First-principles data

BaPd3Ga4 in P4/mmm, neutral Ba-site vacancy, 32-atom supercell / r2SCAN+SOC / DOS within ~0.4 eV of E_F 0.443 states/eV per atom
Mg2C3 in Pnnm, (001) surface, 9.3 Å film / HSE06 / avg. NN distance r_NN 1.651 Å / slab thickness d between the centres of the outermost atoms 7.450 Å / shortest nearest-neighbor distance 1.316 Å
IrRh3Al12 in Imm2 / LDA (remark: doubtful: it includes the strain energy of another functional's geometry) / energy relative to the composition-weighted average of IrAl3 and RhAl3 in their P63/mmc forms 1.735 meV/atom
CoNi in P-6m2 / PBEsol / magnetization M 1.14 μB/atom [lab value: CoNi (Fm-3m): saturation moment per atom 1.2 μB (extrapolated to 0 K and infinite field, magnetic induction)]
Bi2AsS in R-3m, (11-20) face, 8.0 Å thick layer / r²SCAN / calculated bandgap energy 0.00 eV
Ba3Cu6SiGe2 in C2/m / r²SCAN / enthalpy of formation -0.29 eV atom⁻¹
MgCd5S6 in R3, substitutional Cu on the Cd site (site 3 of 3), substitution level 1/20 / PBEsol+D3(BJ) (remark: doubtful: it includes the strain energy of another functional's geometry) / ΔE_sub 1.95 eV
ordered In0.25Al0.75As in P3m1, (11-20) face, 10.2 Å thick layer / PBEsol / calculated lowest direct band-gap energy E_dir 1.494 eV
InSbTe2 in R3m / PBEsol / G_VRH 16.57 GPa / Hill-averaged Young's modulus 42.82 GPa / second-order elastic constant C11 47.63 GPa / second-order elastic constant C12 21.39 GPa / second-order elastic constant C13 28.00 GPa / second-order elastic constant C33 66.35 GPa
Mg3MoO6 in R3, neutral Mg-on-Mo antisite, 70-atom supercell / DD-RSH-CAM / calculated largest energy gap near the Fermi level 1.396 eV / calculated energy gap between occupied and unoccupied states 1.331 eV / total spin magnetic moment of the cell 4 μB / largest atomic spin magnetic moment 0.686 μB
CsYZnTe3 in Cmcm, substitutional Bi on the Te site (6-fold site), substitution level 1/18 / BEEF-vdW / calculated largest energy gap near the Fermi level 1.068 eV / calculated energy gap between occupied and unoccupied states 0.000 eV
MgCo2BiO6 in R3 / PBEsol+DMFT / largest long-lived d-shell local moment in the paramagnetic state 0.433 μB / largest instantaneous d-shell moment m_inst 1.369 μB
RuRh2Co in R-3m, (11-20) face, 6.6 Å thick layer / PBEsol / calculated bandgap energy 0.00 eV
WCuAl in P3112, (0001) face, 6.4 Å thick layer / r2SCAN+SOC (remark: doubtful: it includes the strain energy of another functional's geometry) / surface energy γ 1.81 J m⁻²
MgRh4In3 in I4/mmm, neutral Rh-site vacancy, 32-atom supercell, referenced to the pure elements / MACE-MPA-0 (machine-learned potential) / defect formation enthalpy ΔH_f 0.93 eV
NbWMoSe6 in Cm / rVV10 / volume per atom 21.7 A^3/atom
MnCo5 in Amm2 / LDA (remark: doubtful) / DOS within ~0.4 eV of E_F 1.461 states/eV per atom / spin polarization around the Fermi energy 2.40 % / largest atomic spin magnetic moment 1.246 μB
MnFe3CoPd2Ni in C2/m / BEEF-vdW / DOS within ~0.4 eV of E_F 1.013 states/eV per atom / spin polarization around the Fermi energy -44.29 % / largest atomic spin magnetic moment 3.284 μB
K2TaNbO6 in I4mm, substitutional vanadium on the Nb site, substitution level 1/4 / MS1 (remark: doubtful: it includes the strain energy of another functional's geometry) / ΔE_sub 1.95 eV
SrMg2Al2N4 in Cm / PET-OMAD-S (machine-learned potential) / volume per atom 12.3 A^3/atom
Ba2PtAs2 in C2/m, (010) face, 4.3 Å thick layer / r²SCAN / surface energy γ 0.65 J m⁻²
YLuNi2In4 in Amm2 / r²SCAN / volume per atom 20.2 A^3/atom
CsRb3Ge2Cl6Br2 in Amm2 / evGW0@r2SCAN / calculated bandgap energy 2.75 eV
Zr2NbPt9 in P4/mmm, neutral Nb-on-Pt antisite (site 4 of 4), 24-atom supercell / PBEsol (remark: doubtful: the average over energy may be far from the value at the Fermi level itself, and can even change the other way) / DOS within ~0.4 eV of E_F 0.421 states/eV per atom